Computed values

β-Si₃N₄(10-10) with 4.5 NH₂ per nm² and 4.5 NH per nm², after exchanging 4.5 NH₂ per nm² for F, in-plane supercell area: 1.32 nm2 by r2SCAN+rVV10 (remark: from a provisional projection) -> mean ICOHP of the intact Si–N back bonds before modification, for surface Si bonded to 1 F of the added atoms -8.15 eV, ICOHP_avg,after of retained Si–N back bonds for surface Si coordinated by 1 added F -8.35 eV